Crystal, System, Method, Remark, Initial-state term of ΔE_B(O 1s) relative to the substrate line [eV]
"hydroxylated α-cristobalite SiO2(101) (single silanols, 4.9 OH/nm²)", "O atom (in C8H24N4O3Ta; bonded to C, O and Ta) of the adsorbed product of the step O-Ta(NMe2)4* + O3 → O-Ta(NMe2)3(NMeCH2-OOOH)* (earlier: Ta(NMe2)5 binds at O-H and loses NMe2 as HNMe2), θ = 0.61 nm⁻²", r2SCAN ΔSCF on r2SCAN+rVV10 geometries, "its lab check passed, but had no case like this; the product may have lower forms", 1.92